Calculated properties

* PF3 adsorbed on (110)-oriented, Al/Rh-terminated RhAl after predeposition of 11.9 Al atoms per nm², lateral cell area: 1.01 nm²: RPBE//rev-vdW-DF2 (remark: the same calculation in rev-vdW-DF2 missed its lab check on clean surfaces) energy of adsorption (negative = exothermic) 0.16 eV, E_ads − E_ads(clean surface), positive if weaker 1.35 eV
* H2O on the cymene-covered Ru(0001) surface (0.6 cymene nm⁻²), 1.59 nm² cell, cymene: p-cymene: optB88-vdW//rev-vdW-DF2 (remark: the same calculation in rev-vdW-DF2 missed its lab check on clean surfaces) energy of adsorption (negative = exothermic) -0.55 eV
* SiH4 on Si-terminated IrSi(011) (cell axes b < a < c) pre-covered with 5.1 F/nm², lateral cell area: 1.57 nm²: RPBE//rev-vdW-DF2 (remark: the same calculation in rev-vdW-DF2 missed its lab check on clean surfaces; an adsorbed state may be short-lived; it may split as it lands) energy of adsorption (negative = exothermic) 0.03 eV
* Zn(C2H5)2 adsorbed on C2H5-precovered Ir(111) with 4.8 C2H5 per nm², lateral cell area: 1.03 nm²: rev-vdW-DF2 (remark: this method missed its lab check on clean surfaces; it may split as it lands) energy of adsorption (negative = exothermic) -0.62 eV
* H2 adsorbed on Ni-terminated δ-Ni2Si(100) (axes b < a < c) precovered with 2.9 PF3 per nm², 1.05 nm² cell: rev-vdW-DF2 (remark: this method missed its lab check on clean surfaces) energy of adsorption (negative = exothermic) -0.61 eV, E_ads − E_ads(clean surface), positive if weaker -0.03 eV
* Rh(hfac)(CO)2 adsorbed on Rh(211) precovered with 10.1 H per nm², 1.78 nm² cell, hfac: hexafluoroacetylacetonate: r2SCAN+rVV10//rev-vdW-DF2 (remark: the same calculation in rev-vdW-DF2 missed its lab check on clean surfaces; the slab's lower magnetic state isn't used) energy of adsorption (negative = exothermic) -3.87 eV
* TaCl5 adsorbed on hydroxylated wurtzite ZnO(10-10), with 3.0 terminal OH, 3.0 bridging OH and 3.0 H2O per nm², molecularly adsorbed at 0.75 per nm²: HSE06-D3//r2SCAN+rVV10 (remark: not checked against measurements; a bond of the surface opens) adsorption energy, defined as E(adsorbate/surface) − E(surface) − E(free adsorbate) -2.71 eV
* Mo(acac)3 on the Zn-covered Mo(110) surface (Zn coverage 14.3 nm⁻²), 1.75 nm² cell, acac: acetylacetonate: optB88-vdW//rev-vdW-DF2 (remark: the same calculation in rev-vdW-DF2 missed its lab check on clean surfaces) energy of adsorption (negative = exothermic) -0.90 eV
* adsorbed CoCl2 on Si-terminated CoSi2(111) carrying 9.0 pre-adsorbed Cl per nm², lateral cell area: 1.12 nm²: RPBE//rev-vdW-DF2 (remark: the same calculation in rev-vdW-DF2 missed its lab check on clean surfaces; the surface itself rearranges; the layer rearranges into a higher form than its reference, and a lower one may exist; an adsorbed state may be short-lived; may include a further rebuilding of the surface) energy of adsorption (negative = exothermic) 1.05 eV, E_ads − E_ads(clean surface), positive if weaker 3.42 eV
* MoOCl4 on Si-terminated Mo3Si(110) with a preadsorbed N(CH3)2 density of 3.0 × 10¹⁴ cm⁻², lateral cell area: 1.35 nm²: RPBE//rev-vdW-DF2 (remark: the same calculation in rev-vdW-DF2 missed its lab check on clean surfaces) energy of adsorption (negative = exothermic) -0.81 eV, E_ads − E_ads(clean surface), positive if weaker 0.82 eV
* C2H4 adsorbed on the Al-terminated Ni2Al3(10-11) surface: optB88-vdW//rev-vdW-DF2 (remark: the same calculation in rev-vdW-DF2 missed its lab check) energy of adsorption (negative = exothermic) -1.71 eV, formation energy with CH4(g) and H2(g) as reference states 0.61 eV
* NH2 adsorbed at the bare (100) facet of TiC, molecularly adsorbed at 0.82 per nm²: RPBE (remark: the same calculation in r2SCAN+rVV10 missed its lab check) adsorption energy, defined as E(adsorbate/surface) − E(surface) − E(free adsorbate) -1.83 eV
* SiCl4 on Si-terminated NbSi2(10-12) with a preadsorbed CH3 density of 6.5 × 10¹⁴ cm⁻², lateral cell area: 1.53 nm²: RPBE//rev-vdW-DF2 (remark: the same calculation in rev-vdW-DF2 missed its lab check on clean surfaces; the surface itself rearranges; may include a further rebuilding of the surface) energy of adsorption (negative = exothermic) 0.21 eV, E_ads − E_ads(clean surface), positive if weaker -0.01 eV
* Cl2 on the fully Si–Cl terminated Si(111) surface, molecularly adsorbed at 0.87 per nm²: RPBE-D3//r2SCAN+rVV10 (remark: not checked against measurements) adsorption energy, defined as E(adsorbate/surface) − E(surface) − E(free adsorbate) -0.14 eV
* Cl2 adsorbed on GaN(0001) with NH2 on 3/4 of the top Ga atoms and NH3 on the remaining 1/4, molecularly adsorbed at 0.95 per nm²: HSE06-D3//r2SCAN+rVV10 (remark: not checked against measurements; the slab has an unscreened polarization field) adsorption energy, defined as E(adsorbate/surface) − E(surface) − E(free adsorbate) -0.46 eV
* CoCp(CO)2 adsorbed on Ge(100)-(2×1), with one OH and one H on each dimer, and every OH on the same side of the row, molecularly adsorbed at 0.78 per nm²: RPBE-D3//r2SCAN+rVV10 (remark: not checked against measurements; at best metastable, as a reacted form is lower in r2SCAN+rVV10) adsorption energy, defined as E(adsorbate/surface) − E(surface) − E(free adsorbate) -0.59 eV
* SiH4(ads) on Si-terminated t-WSi2(112) (O precoverage = 14.5 nm⁻²), lateral cell area: 1.24 nm²: RPBE//rev-vdW-DF2 (remark: the same calculation in rev-vdW-DF2 missed its lab check on clean surfaces; the surface itself rearranges; the layer has a lower arrangement that the search missed; may include a further rebuilding of the surface) energy of adsorption (negative = exothermic) 0.15 eV
* enol Hhfac adsorbed on bare Ta(110), molecularly adsorbed at 0.81 per nm²: rev-vdW-DF2 (remark: the same calculation in r2SCAN+rVV10 missed its lab check) adsorption energy, defined as E(adsorbate/surface) − E(surface) − E(free adsorbate) -3.89 eV
* W(CO)6 adsorbed on bare AlN(10-10), coverage 1.08 per nm², intact: rev-vdW-DF2//r2SCAN+rVV10 (remark: not checked against measurements; at best metastable, as a reacted form is lower in r2SCAN+rVV10; a bond of the surface opens) adsorption energy, defined as E(adsorbate/surface) − E(surface) − E(free adsorbate) -3.51 eV
* adsorbed RuCl2(CO)3 on Al-terminated RuAl(100) carrying 13.0 pre-adsorbed H per nm², lateral cell area: 1.07 nm²: optB88-vdW//rev-vdW-DF2 (remark: the same calculation in rev-vdW-DF2 missed its lab check on clean surfaces; the layer rearranges into a higher form than its reference, and a lower one may exist; it may split as it lands) energy of adsorption (negative = exothermic) -4.85 eV
* AlHMe2 adsorbed on bare monoclinic HfO2(-111), molecularly adsorbed at 0.76 per nm²: ωB97M-V//r2SCAN+rVV10 (remark: not checked against measurements; counts from the monomer, though the vapour can be largely dimers) adsorption energy, defined as E(adsorbate/surface) − E(surface) − E(free adsorbate) -2.82 eV
* Zr[N(CH3)2]4 adsorbed on the clean (111) surface of Al, molecularly adsorbed at 0.91 per nm²: r2SCAN+rVV10 (remark: this method missed its lab check) adsorption energy, defined as E(adsorbate/surface) − E(surface) − E(free adsorbate) -1.96 eV
* SiH3CH3 adsorbed on Si-terminated C54-TiSi2(111) precovered with 8.8 Si per nm², 1.36 nm² cell: optB88-vdW//rev-vdW-DF2 (remark: the same calculation in rev-vdW-DF2 missed its lab check on clean surfaces) energy of adsorption (negative = exothermic) -0.37 eV
* CO adsorbed on hydroxylated MgO(111), with 13.1 bridging OH per nm², molecularly adsorbed at 1.09 per nm²: rev-vdW-DF2//r2SCAN+rVV10 (remark: not checked against measurements) adsorption energy, defined as E(adsorbate/surface) − E(surface) − E(free adsorbate) -0.11 eV